PW91 run on hcp yttrium finished: density of states within about 0.2 eV of the Fermi energy = 1.993 states/eV per atom, mean Fermi velocity ⟨vF⟩ = 2.598 10⁵ m/s
LDA run on LiGaGe (F-43m), on the lattice of LiAlGe finished: density of states within about 0.2 eV of the Fermi energy = 0.032 states/eV per atom
PW91 run on trigonal HfMoCO (P3m1, no. 156) finished: density of states within about 0.2 eV of the Fermi energy = 0.424 states/eV per atom, mean Fermi velocity ⟨vF⟩ = 2.306 10⁵ m/s
PBE+D3(BJ) run on tetragonal Sb2GaP2As (I-4m2, no. 119) finished: density of states within about 0.2 eV of the Fermi energy = 0.243 states/eV per atom
GGA-PBE run on trigonal TiMoN (P3m1, no. 156) finished: density of states within about 0.2 eV of the Fermi energy = 0.432 states/eV per atom, mean Fermi velocity ⟨vF⟩ = 4.720 10⁵ m/s
r²SCAN run on fluorite-type PtSn2, uniaxial strain ∥ [111]: +1.5% finished: density of states within about 0.2 eV of the Fermi energy = 0.318 states/eV per atom, mean Fermi velocity ⟨vF⟩ = 9.258 10⁵ m/s, directionally averaged bare plasma frequency = 5.886 eV, ωp (basal plane) = 5.848 eV, unscreened plasma frequency along c = 5.961 eV, ⟨ρλ⟩ (orientational average) = 14.56 10⁻¹⁶ Ω m²
PW91 run on cubic Ca3GeP (Pm-3m, no. 221) finished: density of states within about 0.2 eV of the Fermi energy = 0.915 states/eV per atom, modulus of rigidity (Hill average) = 22.15 GPa, VRH Young's modulus = 54.95 GPa, elastic stiffness coefficient c11 = 82.96 GPa, elastic stiffness coefficient c12 = 11.47 GPa, elastic stiffness coefficient c44 = 15.91 GPa
LDA run on TiCuAl (P3m1), on the lattice of NiCuAl finished: density of states within about 0.2 eV of the Fermi energy = 0.494 states/eV per atom, mean Fermi velocity ⟨vF⟩ = 2.445 10⁵ m/s
r²SCAN run on rock-salt YSe (Fm-3m) finished: density of states within about 0.2 eV of the Fermi energy = 0.489 states/eV per atom, mean Fermi velocity ⟨vF⟩ = 8.609 10⁵ m/s
GGA-PBE run on hcp Ag (P63/mmc), +3% uniaxial strain along [1-100], other dimensions held finished: density of states within about 0.2 eV of the Fermi energy = 0.289 states/eV per atom, mean Fermi velocity ⟨vF⟩ = 12.97 10⁵ m/s
LDA run on tetragonal HfZrCSi (P4/mmm, no. 123) finished: density of states within about 0.2 eV of the Fermi energy = 0.185 states/eV per atom, mean Fermi velocity ⟨vF⟩ = 4.279 10⁵ m/s
r²SCAN run on Cu3Au-type ScPt3 finished: density of states within about 0.2 eV of the Fermi energy = 0.662 states/eV per atom, mean Fermi velocity ⟨vF⟩ = 4.049 10⁵ m/s
r²SCAN run on rock-salt hafnium monocarbide (Fm-3m, no. 225) finished: density of states within about 0.2 eV of the Fermi energy = 0.121 states/eV per atom, directionally averaged bare plasma frequency = 3.673 eV, ⟨ρλ⟩ (orientational average) = 27.93 10⁻¹⁶ Ω m²
PW91 run on NbIr (Pmma), on the lattice of WIr finished: density of states within about 0.2 eV of the Fermi energy = 0.901 states/eV per atom
r²SCAN run on rhombohedral diyttrium carbide (R-3m, no. 166) finished: density of states within about 0.2 eV of the Fermi energy = 0.772 states/eV per atom, mean Fermi velocity ⟨vF⟩ = 2.292 10⁵ m/s, directionally averaged bare plasma frequency = 2.311 eV, ωp (basal plane) = 2.646 eV, unscreened plasma frequency along c = 1.421 eV, ⟨ρλ⟩ (orientational average) = 21.18 10⁻¹⁶ Ω m²
GGA-PBEsol run on hcp rhenium (remark: doubtful) finished: density of states within about 0.2 eV of the Fermi energy = 0.843 states/eV per atom